Calculated properties

crystal & symmetry & case & theory & remark & ΔE$_{f}$ [eV/atom] \\
\hline
Cr$_{3}$Co & Pm$\bar{3}$n & - & MS0 & - & 0.25 \\
monoclinic Cu2SiS3 & Cc & - & r²SCAN & doubtful: it includes the strain energy of another functional's geometry & -0.56 \\
LaZrCo$_{2}$Ge$_{2}$ & P$\bar{3}$m1 & - & MACE-MPA-0 (machine-learned potential) & - & -0.66 \\
Cr2Co2SiGe & P-6m2 & 1 + 1 superlattice & PET-OMat-S (machine-learned potential) & - & -0.22 \\